{"compound": "Ca2SnSe4", "space_group": "Cmmm", "system": "neutral Se_Sn defect, 28-atom cell, μ_i = μ_i(pure element)", "method": "HSE06", "remark": "doubtful: it includes the strain energy of another functional's geometry", "E_f [eV]": 2.3}
{"compound": "In5Ga3P6As2", "space_group": "Pm", "system": "neutral P vacancy (site 5 of 6), 32-atom cell, from the pure elements", "method": "HSE06", "remark": "doubtful: it includes the strain energy of another functional's geometry", "E_f [eV]": 2.6}
{"compound": "CdAl2S3Se", "space_group": "P1", "system": "neutral Cd-on-Al antisite (site 1 of 2), 35-atom cell, from the pure elements", "method": "MACE-MPA-0 (machine-learned potential)", "E_f [eV]": 1.7}
{"compound": "Cu11Sb3", "space_group": "Pm", "system": "neutral Sb vacancy (site 1 of 3), 28-atom cell, Cu-rich", "method": "MACE-MPA-0 (machine-learned potential)", "E_f [eV]": 1.3}
{"compound": "Ca3LaPt8", "space_group": "P1", "system": "neutral Vac_Pt defect (site 4 of 4), 36-atom cell, μ_i = μ_i(pure element)", "method": "r2SCAN", "E_f [eV]": 2.4}
{"compound": "K2PdF4", "space_group": "P4/mmm", "system": "neutral K vacancy, 28-atom cell, from the pure elements", "method": "r2SCAN", "E_f [eV]": 4.8}
{"compound": "ordered PbSe0.6Te0.4", "space_group": "Immm", "system": "neutral Vac_Pb defect (site 1 of 3), 30-atom cell, μ_i = μ_i(pure element)", "method": "r2SCAN", "E_f [eV]": 2.3}
{"compound": "In4TeSe2S", "space_group": "Pm", "system": "neutral O_i defect, 32-atom cell, μ_i = μ_i(pure element)", "method": "LDA", "remark": "doubtful: it includes the strain energy of another functional's geometry", "E_f [eV]": -2.0}
{"compound": "Cd5B3O9Cl", "space_group": "Cm", "system": "neutral Vac_B defect (site 2 of 2), 36-atom cell, μ_i = μ_i(pure element)", "method": "r2SCAN", "E_f [eV]": 8.8}
{"compound": "K4BeAs2", "space_group": "R-3m", "system": "neutral Be_As defect, 49-atom cell, μ_i = μ_i(pure element)", "method": "HSE06", "remark": "doubtful: it includes the strain energy of another functional's geometry", "E_f [eV]": 4.8}
{"compound": "FeIr4Al3", "space_group": "P4/mmm", "system": "neutral Vac_Al defect (site 3 of 3), 32-atom cell, μ_i = μ_i(pure element)", "method": "r2SCAN", "E_f [eV]": 2.2}
{"compound": "TiTaW2", "space_group": "F-43m", "system": "neutral O interstitial, 32-atom cell, from the pure elements", "method": "BEEF-vdW", "remark": "doubtful: it includes the strain energy of another functional's geometry", "E_f [eV]": -2.3}
{"compound": "PtV2Se6", "space_group": "C2/m", "system": "neutral Va_Se defect (next to 3 V), 27-atom cell, μ_i = μ_i(pure element)", "method": "r2SCAN", "remark": "doubtful: it includes the strain energy of another functional's geometry", "E_f [eV]": 1.2}
{"compound": "Y6ZnSe5", "space_group": "C2/m", "system": "neutral Vac_Y defect (site 1 of 2), 36-atom cell, μ_i = μ_i(pure element)", "method": "r2SCAN", "E_f [eV]": 2.0}
{"compound": "Sn4Si4CGe7", "space_group": "Pm", "system": "neutral Vac_Ge defect (site 2 of 7), 32-atom cell, μ_i = μ_i(pure element)", "method": "PBEsol", "E_f [eV]": 2.0}
{"compound": "MgCdZn2Se4", "space_group": "P3m1", "system": "neutral Mg_Cd defect, 32-atom cell, μ_i = μ_i(pure element)", "method": "PET-MAD-S 1.6 (machine-learned potential)", "E_f [eV]": -1.5}
{"compound": "Mn2Fe3PtNi2", "space_group": "Pm", "system": "neutral Fe-on-Pt antisite, 32-atom cell, from the pure elements", "method": "optPBE-vdW", "remark": "doubtful: it includes the strain energy of another functional's geometry", "E_f [eV]": 1.0}
{"compound": "La5YIn6", "space_group": "C2/m", "system": "neutral Vac_La defect (site 1 of 3), 24-atom cell, μ_i = μ_i(pure element)", "method": "optPBE-vdW", "remark": "doubtful: it includes the strain energy of another functional's geometry", "E_f [eV]": 1.8}
{"compound": "TaNb2WSe8", "space_group": "Imm2", "system": "neutral W_Nb defect, 24-atom cell, μ_i = μ_i(pure element)", "method": "r2SCAN+D3(BJ)", "remark": "doubtful: the cell's symmetry or starting geometry may have kept it from a lower structure", "E_f [eV]": 1.1}
{"compound": "GaP (gallium(III) phosphide)", "space_group": "R-3m", "system": "neutral Vac_Ga defect, supercell of 28 atoms, under phosphorus-rich conditions", "method": "PBEsol", "E_f [eV]": 2.4}
{"compound": "Ga6AlAs7", "space_group": "Imm2", "system": "neutral Vac_Ga defect (site 3 of 3), 28-atom cell, μ_i = μ_i(pure element)", "method": "r2SCAN+D3(BJ)", "remark": "doubtful: it includes the strain energy of another functional's geometry", "E_f [eV]": 4.0}
{"compound": "In5GaP3As3", "space_group": "Cm", "system": "neutral F_i defect, 36-atom cell, μ_i = μ_i(pure element)", "method": "WC", "remark": "doubtful: it includes the strain energy of another functional's geometry", "E_f [eV]": -2.3}
{"compound": "Au2CuZn4", "space_group": "R-3m", "system": "neutral Vac_Zn defect (13-fold site), 28-atom cell, μ_i = μ_i(pure element)", "method": "PET-MAD-S 1.6 (machine-learned potential)", "E_f [eV]": 0.8}
{"compound": "TlIn4I5", "space_group": "R-3m", "system": "neutral Vac_I defect (site 3 of 3), 30-atom cell, μ_i = μ_i(pure element)", "method": "PET-OMat-S (machine-learned potential)", "E_f [eV]": 2.1}